Simulation summary

Hf (No. 194), Coᵢ diffusion | RPBE on r²SCAN geometries (remark: the same calculation in r2SCAN missed its lab check; a lower path may be missing) | energy of the highest saddle above the substitutional guest 0.63 eV
Zr (No. 194), Niᵢ diffusion | optB86b-vdW on r²SCAN geometries (remark: the same calculation in r2SCAN missed its lab check) | energy of the highest saddle above the substitutional guest 0.49 eV
Ta (No. 136), Ruᵢ diffusion | r²SCAN (remark: this method missed its lab check) | energy of the highest saddle above the substitutional guest 4.44 eV
Ti (No. 194), Cuᵢ diffusion | PBEsol on r²SCAN geometries (remark: the same calculation in r2SCAN missed its lab check) | energy of the highest saddle above the substitutional guest 2.04 eV